Calculated properties

Q: What does r²SCAN+rVV10 give for orthorhombic Ca₂LaCuSe₄ [#63]?
A: The hole effective mass along the c axis is 0.43 m_e, the hole mass along the b-axis is 1.9 m_e and the hole eff. mass (a direction) is 2.0 m_e.

Task: estimate the r2SCAN result for rhombohedral Ba₇Ir₁₂B₁₂ [#166].
Answer: ΔHf -0.60 eV per atom

Task: estimate the r2SCAN result for tetragonal Pd₆Cu₂Si [#136].
Answer: mean Bader charge on palladium atoms -0.27 e, mean Bader charge on copper atoms 0.29 e and mean Bader charge on silicon atoms 1.03 e

Task: estimate the r2SCAN result for Y2RhPtAl4 [Amm2].
Answer: C44 38.1 GPa, C55 58.0 GPa and C66 90.6 GPa

Q: What does r2SCAN give for orthorhombic Cu₃Al [#62]?
A: The ε2 at 3 eV excluding the intraband (Drude) term is 13 and the ε2 at 5 eV excluding the intraband (Drude) term is 6.8.

Task: estimate the r2SCAN result for rhombohedral Mg₄ZnGa₂ [#166].
Answer: elastic shear modulus 15.8 GPa, Young's modulus E 42.9 GPa, Poisson's ratio 0.36, mass per unit volume 3.62 g/cm³, bulk modulus B 49.5 GPa and universal elastic anisotropy (AU) 6.6

Q: What does r2SCAN give for tetragonal Sr₂Cu₃AuSb₄ [#115]?
A: The ε2 at 0.5 eV excluding the intraband (Drude) term is 46, the ε2 at 0.75 eV excluding the intraband (Drude) term is 23, the ε2 at 1 eV excluding the intraband (Drude) term is 14, the ε2 at 1.25 eV excluding the intraband (Drude) term is 6.2, the ε2 at 1.5 eV excluding the intraband (Drude) term is 5.0 and the ε2 at 2 eV excluding the intraband (Drude) term is 10.

Q: What does r²SCAN+rVV10 shifted to the HSE06 gap give for CsPbPuS3 [P21/m]?
A: The n (λ = 589 nm, E at 12° to a) is 2.33, the refractive index at 589 nm at 12° to the c axis is 2.53 and the refractive index n along [010] at λ = 589 nm is 2.58.

Q: What does r2SCAN give for CoPtSn4 [R-3m]?
A: The compression modulus is 107 GPa.

Task: estimate the r²SCAN+rVV10 result for defect chalcopyrite zinc indium selenide.
Answer: average Bader volume of Zn 14.8 Å³, average Bader volume of In 20.7 Å³ and average Bader volume of Se 32.8 Å³

Q: What does r²SCAN+U give for Mn2CrF6 [P42/mnm]?
A: The mass per unit volume is 3.92 g/cm³.

Q: What does r2SCAN give for tetragonal LaNi₄Cu₈ [#139]?
A: The mean atomic volume is 12.9 A^3/atom.